[r²SCAN molecular dynamics] initially clean m-HfO2(-111) carrying 0.8 added HBr per nm², recoil ejection of OH from the surface, single 7.527 eV recoil event, entire OH fragment knocked perpendicularly away from the surface, initially held by 2 O–Hf bonds with its O atom 1.11 Å lower than the highest atom, lateral cell area 1.31 nm², 0 K: kinetic energy of the OH along the normal (at 5.97 fs) = 6.38 eV, kinetic energy of the OH along the normal (at 12.69 fs) = 4.51 eV, kinetic energy of the OH along the normal (at 20.54 fs) = 3.00 eV, kinetic energy of the OH along the normal (at 29.46 fs) = 2.00 eV, kinetic energy of the OH along the normal (at 41.46 fs) = 1.38 eV, kinetic energy of the OH along the normal (at 54.62 fs) = 1.03 eV
[PBEsol] intermetallic CuAl2 in I4/mcm, rhenium atoms randomly occupying copper lattice sites, c = 2.9/100 per lattice site, or 9% relative to Cu sites only: shortest distance from Re to the nearest Re = 2.40 Å, shortest distance from Re to the nearest Cu = 2.47 Å, shortest distance from Re to the nearest Al = 2.54 Å, shortest distance from Cu to the nearest Cu = 2.33 Å, shortest distance from Cu to the nearest Al = 2.48 Å, shortest distance from Al to the nearest Al = 2.67 Å
[PBEsol ΔSCF on r²SCAN geometries] wurtzite AlN in P63mc, B on Al's site next to Si on Al's site, charge -1, atom: Si with 4 N at 1.68 to 1.80 Å, part of the defect (remark: such values missed their lab check; the frozen core may make Si's shifts 10 to 20% too large): core-level Si 2p binding-energy shift (relative to Si on Al's site at charge +1) = -1.39 eV
[optB88-vdW//rev-vdW-DF2] Al(CH3)2Cl(ad) → Al(CH3)2(ad) + Cl(ad) on Al/Ni-terminated NiAl(110) precovered with 22.4 × 10¹⁴ Ni atoms/cm², slab cell with a surface area of 0.94 nm² (remark: the same calculation in rev-vdW-DF2 missed its lab check on clean surfaces' barriers; an adsorbed state may be short-lived; the surface itself rearranges; the layer rearranges into a lower form than its reference; the layer rearranges into a higher form than its reference, and a lower one may exist): reverse activation barrier from the separately adsorbed products = 0.37 eV
[r²SCAN-D4//ωB97X-D3(BJ)] the gas-phase abstraction SiCl(CH3)3 + Cl → SiCl(CH2)(CH3)2 + HCl: reaction enthalpy at 298 K = -20.4 kJ/mol
[LAK on r²SCAN geometries] amorphous In-Ga-Zn oxide (In:Ga:Zn = 1:2:1), O atom (bonded to 1 In, 1 Ga and 1 Zn; 3.63 Å from the defect) at an O vacancy with one H 3.9 Å away (charge -1; as H on metal; the missing O was bonded to 1 In and 2 Ga; the metals nearest to the vacant site are In at 1.4 Å, Ga at 1.7 Å, Zn at 2.2 Å, Ga at 2.8 Å and Zn at 3.6 Å) (remark: such values missed their lab check; a learned potential made the glass; metals trap two of the electrons, and in HSE06 such forms are almost never as stable as charge +1): quadrupole coupling C_Q of ¹⁷O = 4.81 MHz
[HSE06] O at an interstitial site in amorphous Ga-Zn oxide (Ga:Zn = 1:1 at. ratio), averaged over sites (remark: a learned potential made the glass; not checked against measurements; it may sooner change its charge at most sites; a lower hop is often missed): lowest single-hop barrier (charge 0, the O-O bond passes to another pair of O) = 1.40 eV
[HISS] V_O in amorphous In-Sn-O (In:Sn = 5:1 at. ratio), averaged over sites (remark: a learned potential made the glass; not checked against measurements; some of its traps are shallow in r2SCAN, and may ionise in a larger cell; leaves out sites that trap nothing; at some sites another trap is over 1 eV lower): transition level below conduction band (+2/0) = -0.49 eV, transition level below conduction band (+2/0, after any downhill hop at each charge) = -0.73 eV, transition level below conduction band (+2/0, with both charges kept at one site) = -0.35 eV
[r2SCAN] non-crystalline InGaZnO4 formed by cooling at 3 kelvin per picosecond, O atom (bonded to 2 In, 1 Ga and 1 Zn; 3.90 Å from the defect) at an O vacancy with one H 2.1 Å away (charge -1; as H on metal; the missing O was bonded to 2 In, 1 Ga and 1 Zn; the metals nearest to the vacant site are In at 1.3 Å, In at 2.1 Å, Ga at 2.3 Å, Zn at 2.7 Å and Ga at 3.4 Å) (remark: not checked against measurements; a learned potential made the glass; metals trap two of the electrons, and in HSE06 such forms are almost never as stable as charge +1; without the cell's charged background, about 0.2 eV higher per unit of positive charge; with the core hole its sign may differ): initial-state O 1s binding-energy shift (relative to its element's mean in the defect-free film) = -0.06 eV, initial-state O 1s binding-energy shift (relative to the same atom without the defect) = 0.51 eV
[r²SCAN-D4//ωB97X-D3(BJ)] gas-phase dissociative ionization e⁻ + ZrCp(NMe2) → ZrCp + NMe2⁺ (rearranged) + 2 e⁻ (remark: not checked against measurements; a ground state's spin is unsure): thermochemical threshold energy at 0 K = 9.60 eV
[transition-state theory with Eckart tunneling on PW6B95-D3(BJ)//ωB97X-D3(BJ)] NbI5 + BCl3 → NbClI4 + BCl2I (gas-phase ligand exchange) (remark: not checked against measurements): log10 of the rate constant in cm³ molecule⁻¹ s⁻¹ (100 °C, high-pressure limit) = -17.5, log10 of the rate constant in cm³ molecule⁻¹ s⁻¹ (200 °C, high-pressure limit) = -17.0, log10 of the rate constant in cm³ molecule⁻¹ s⁻¹ (300 °C, high-pressure limit) = -16.6, log10 of the rate constant in cm³ molecule⁻¹ s⁻¹ (400 °C, high-pressure limit) = -16.3
[HSE06-D3(BJ)//r²SCAN+rVV10 with a CCSD(T) cluster correction] α-quartz SiO2(10-10) with 7.6 vicinal silanols per nm², etch step (*O)SiF3 + HF(g) + HF(g) → *OH + HF(g) + SiF4(g) (HF breaking the last Si-O back bond, with a second HF as the proton's relay; once the site has reacted with 2 HF), 1.31 nm² cell (remark: not checked against measurements): co-adsorption energy of both molecules before reaction (negative if bound) = -1.05 eV, reaction energy (from the separated reactants to the separated products) = -0.21 eV, reaction energy (from the separated reactants to the adsorbed products, before desorption) = -0.70 eV, desorption energy of both gaseous products = 0.49 eV